Simulation summary

Within rev-vdW-DF2, MoOF₃* → MoOF₂* + F* on Mo(110) is found to have a transition-state Mo–F bond length for the bond being broken of 2.38 Å, a ν_imag of the transition state (magnitude, slab frozen) of 72 cm^-1, a Bader charge on the adsorbate in the transition state (net) of -1.80 e and an E_ZPE(TS) − E_ZPE(IS) of -0.02 eV.